First-principles data

Within r2SCAN+D3(BJ), SrAl4 in #139 (remark: doubtful) is found to have a density of electronic states g(E) within roughly 0.2 eV on either side of the Fermi level of 0.220 states/eV per atom.
Within DFT-PBEsol, Hf2GeSiO8 in #82 (+2.4% equibiaxial strain in (110)) (remark: doubtful) is found to have an electron band mass of 1.10 m₀.
Within DFT-PBEsol, HfO2 in #29 (under uniaxial strain of -2% in the [100] direction) is found to have an electron band mass of 1.92 m₀.
ZrSe2 in #137 was studied in DFT-PBEsol, where its enthalpy of formation equals -1.10 eV atom⁻¹.